| Formula | Symmetry | Theory | Total magnetic moment per atom [μB/atom] |
|---|---|---|---|
| SrY15Au16 | Fm-3m | r2SCAN | 0.00 |
| Ag2O7P2Zn | P4_2/mnm | r2SCAN | 0.00 |
| tetragonal BiLaOS2 | - | HSE06+D3 | 0.00 |
| CuHfTi | P4/nmm | r2SCAN | 0.00 |